Compound, Space group, System, Method, Result
Hf2AuC, P63/mmc, -, "r2SCAN, from the Fermi surface", mean free-carrier plasma frequency ωpl 3.98 eV
GeNb2Te4, P-1, -, r2SCAN+rVV10, compression modulus 39 GPa
orthorhombic AsCdGeP, "I212121, #24", temperature: 300, DFT-HSE06, "κL along c at 300 K (HSE06, phonon BTE) 8.80 W/m·K"
monoclinic GeNa2Pt2, "C2/c, #15", -, DFT-r2SCAN, middle principal plasma frequency normalised by the highest 0.55; flat-surface solar absorptance 51 %; visible light transmittance of a film 10 nm thick 30 %; Q_LSP (−ε′/ε″) at 633 nm 0.00; optical reflectivity at a wavelength of 633 nm 46 %; polarization contrast in reflectance at 633 nm 18 points